DFT results

Ti3Se2S2Cl4 in P2 | HSEsol | calculated smallest direct gap: 0.87 eV | density: 3.30 g/cm3
Ni4Be2GaSi in P4/mmm | DFT-r2SCAN | calculated bandgap: 0.0 eV
Al$_{2}$Cs$_{3}$F$_{9}$ in R3m, rhombohedral | DFT-r2SCAN | density: 4.06 g/cm3 | energy above the lowest-energy combination of other phases: 0 meV/atom | atomization energy per atom: 4.80 eV/atom
Ce$_{3}$Sb in Pm$\bar{3}$m, cubic, no spin | DFT-PBE | density: 8.42 g/cm3 | atomization energy per atom: 4.50 eV/atom | D(E$_{F}$): 4.58 per eV per atom
AuSc in Pm$\bar{3}$m, cubic | DFT-PBE | calculated bandgap: 0.0 eV; vs observed: band gap = 0 eV (CsCl type, a metal, no gap)
potassium tetraselenoantimonate in R3c, rhombohedral | DFT-r2SCAN | formation energy per atom: -1.0 eV/atom
U3O8 in P-62m | DFT-r2SCAN | incompressibility: 175 GPa
ZrSCl in Pmmn, orthorhombic | DFT-r2SCAN | formation energy per atom: -2.0 eV/atom
ZnNa$_{2}$Po$_{2}$ in Ibam, orthorhombic | r2SCAN+rVV10 | density: 5.82 g/cm3 | energy above the lowest-energy combination of other phases: -4 meV/atom | atomization energy per atom: 2.45 eV/atom
Er2Ir5B4 in Fmmm | DFT-PBE | formation energy per atom: -0.7 eV/atom
CuAc$_{2}$O$_{4}$ in I4/mmm, tetragonal | DFT-r2SCAN | max. atomic moment: 0.50 μB | spontaneous magnetization: 0.00 T | min(E$_{non}$-FM) − E$_{FM}$: -92.8 meV per magnetic atom
SnTl$_{2}$F$_{6}$ in Fm$\bar{3}$m, cubic | r2SCAN+rVV10 | mean atomic volume: 17 Å³/atom
Bi$_{2}$IrRhTi$_{2}$ in P$\bar{4}$m2, tetragonal | r2SCAN+D4 | net magnetic moment μ: 0.0 Bohr magnetons per atom
PdNiNa$_{2}$F$_{6}$ in Pc, monoclinic | r2SCAN+U | mean atomic volume: 13 Å³/atom
AgLiF$_{6}$ in Fm$\bar{3}$m, cubic | DFT-PBE | mean atomic volume: 16 Å³/atom
Nb3Si in Cmcm | DFT-r2SCAN | density: 7.43 g/cm3 | energy above the lowest-energy combination of other phases: 46 meV/atom | atomization energy per atom: 6.44 eV/atom | D(E$_{F}$): 0.50 per eV per atom; vs observed: Nb3Si (hexagonal): density = 7.8 g/cm³
InCoLi$_{2}$O$_{4}$ in C2/m, monoclinic | r2SCAN+U | formation energy per atom: -1.8 eV/atom
manganese monoxide in P4$_{2}$/mnm, tetragonal | a test of r2SCAN+U's magnetic order (no splitting calculated) | average altermagnetic spin splitting (HSE06): 0.000 eV
AuSbTe in C2/c, monoclinic | DFT-r2SCAN | mean atomic volume: 28 Å³/atom
TiRh$_{3}$Te$_{6}$ in P$\bar{3}$1c, trigonal | DFT-r2SCAN | max. atomic moment: 0.83 μB | spontaneous magnetization: 0.06 T | absolute DOS spin polarization at E$_{F}$: 72 % | min(E$_{non}$-FM) − E$_{FM}$: 21 meV per magnetic atom
lutetium oxide chloride in P4/nmm, tetragonal | optB86b-vdW | density: 7.86 g/cm3 | energy above the lowest-energy combination of other phases: 49 meV/atom
K3NaFe2O8 in P-3m1 | r2SCAN+U | calculated bandgap: 2.0 eV
KOsP$_{2}$O$_{8}$ in C2/m, monoclinic | DFT-r2SCAN | max. atomic moment: 1.30 μB | spontaneous magnetization: 0.00 T | min(E$_{non}$-FM) − E$_{FM}$: -66.8 meV per magnetic atom
RuMnBr$_{6}$ in R3, rhombohedral | r2SCAN+U+rVV10 | density: 4.81 g/cm3 | energy above the lowest-energy combination of other phases: -7 meV/atom | D(E$_{F}$): 0.24 per eV per atom
KMgH3 in Pm-3m | G0W0@r2SCAN | smallest direct quasiparticle gap from G0W0 on top of r2SCAN: 7.40 eV | r2SCAN-based G0W0 direct–fundamental gap difference: 2.17 eV
AlAsO3 in R-3 | DFT-PBE | density: 3.30 g/cm3 | energy above the lowest-energy combination of other phases: -3 meV/atom | atomization energy per atom: 5.25 eV/atom
IrReSc$_{2}$ in Fm$\bar{3}$m, cubic | DFT-r2SCAN | density: 11.62 g/cm3 | energy above the lowest-energy combination of other phases: 331 meV/atom | atomization energy per atom: 6.09 eV/atom | D(E$_{F}$): 1.09 per eV per atom
LaScAl2 in P4/mmm | DFT-r2SCAN | net magnetic moment μ: 0.0 Bohr magnetons per atom
NiCaBN in P4/nmm, tetragonal | DFT-r2SCAN | calculated bandgap: 0.0 eV
Bi$_{7}$Mg$_{8}$Gd$_{2}$ in R$\bar{3}$m, rhombohedral | DFT-PBE | density: 6.49 g/cm3 | energy above the lowest-energy combination of other phases: 1 meV/atom | atomization energy per atom: 2.56 eV/atom | D(E$_{F}$): 0.54 per eV per atom
VHfB$_{4}$ in P6/mmm, hexagonal | DFT-r2SCAN | mean atomic volume: 9 Å³/atom
indium orthovanadate in Cmcm, orthorhombic | DFT-PBE | density: 4.49 g/cm3 | atomization energy per atom: 5.42 eV/atom; vs observed: InVO4 (phase not stated): density = 4.61 g/cm³ (crystalline phase)